Computed values

| Formula | Space group | Case | Functional | Remark | Result |
|---|---|---|---|---|---|
| tetragonal RhPtAg | P4/nmm, tetragonal | - | r2SCAN+SOC | - | DOS within ~0.4 eV of E_F 0.900 states/eV per atom |
| orthorhombic CdSnPSb | I2₁2₁2₁, orthorhombic | Ga_Sn defect, substitution level 1/8 | HSE06 hybrid DFT | - | calculated largest energy gap near the Fermi level 0.279 eV; calculated ε(lowest unoccupied) − ε(highest occupied) 0.000 eV |
| monoclinic VAl₂Cl₈ | C2/c, monoclinic | Cl_V× defect, 44 atoms per supercell | r2SCAN+D3(BJ) | - | mean outward relaxation of the nearest neighbours around the defect 0.353 Å; largest displacement of a host atom 0.891 Å |
| tetragonal TiNb₂Ru₃ | P4/mmm, tetragonal | (110) face, film thickness 8.6 Å | r2SCAN+SOC | doubtful: it includes the strain energy of another functional's geometry | E_surf 2.38 J/m2 |
| Tl2Pd3Se4 | Fmmm | (110) surface, 10.8 Å film | DFT-LDA | - | IP 5.15 eV |
| orthorhombic La₂Au₃Ag | Fmmm, orthorhombic | In_Au defect (site 1 of 2), substitution level 1/18 | r2SCAN+SOC | - | DOS within ~0.4 eV of E_F 0.679 states/eV per atom |
| monoclinic ordered In₀.₅Ga₁.₅NAs | Pm, monoclinic | Asᵢ× defect, 32 atoms per supercell | r2SCAN meta-GGA | - | largest displacement of a host atom 0.978 Å |
| tetragonal SrMnP | P4/nmm, tetragonal | P_Mn× defect, 24-atom simulation cell, with respect to the elemental phases | SCAN+rVV10 | doubtful: it includes the strain energy of another functional's geometry | E_form 1.71 eV |